Calculated properties

Calculations on AlHf₂N (space group R3m) with r²SCAN yield an enthalpy of formation of -1.20 eV/atom.
With GGA-PBEsol, we obtain for Al₂O₆Te (space group P3̄1m) (+3% (112̄0) biaxial strain) (remark: doubtful) a directional harmonic mean hole mass ⟨1/mh*⟩⁻¹ of 0.767 m_e.
With optPBE-vdW, we obtain for Ag₂CuNbS₃Te (space group Cc) a theoretical band gap Eg of 1.37 eV.
With SCAN+rVV10, we obtain for CdCu₂S₄Si (space group Ama2) (remark: doubtful: it includes the strain energy of another functional's geometry) an enthalpy of formation of -0.50 eV/atom.
Calculations on CoIr₇ (space group I4/mmm) with MACE-MPA-0 (machine-learned potential) yield a ΘD (elastic) of 445.0 K.
With r²SCAN, we obtain for AuAg2SnBi (space group P3m1) a volumetric mass density of 10.10 g/cm^3, a mean distance to the closest neighbouring atom of 2.834 Å, an a of 4.211 Å, a lattice constant c of 7.925 Å and an avg. 1NN shell distance (Ag site) of 2.826 Å.
Calculations on Pb₇Se₃Te₄ (space group R3̄m) (R3̄m atomic arrangement with 14% mixed pairs) with MS2 (remark: doubtful: it includes the strain energy of another functional's geometry) yield an energy per atom referenced to the R3m atomic arrangement of 0.213 meV atom⁻¹.
Calculations on AlCaInSe₄ (space group I4̄) (-2% (100) biaxial strain) with LDA yield a directional harmonic mean hole mass ⟨1/mh*⟩⁻¹ of 1.025 m_e.
Calculations on Ta2MoWS8 (space group Pmm2) with HSE06+D3(BJ) yield a theoretical band gap Eg of 0.00 eV.
With GGA-PBEsol, we obtain for CrNbTaTiW₄ (space group Cm) an average volume per atom of 15.5 Å³ per atom.
Calculations on NRu₂ (space group I4₁/amd) with HSE yield an electronic density of states near the Fermi level (within about 0.2 eV) of 0.814 states/eV per atom.
Calculations on CaCuGa₂Pd (space group I4̄m2) (pressure: 2.5 GPa) with GGA-PBEsol (remark: doubtful: it relaxed to a cell whose proportions differ from the given one's by over 8%) yield an average volume per atom of 17.4 Å³ per atom.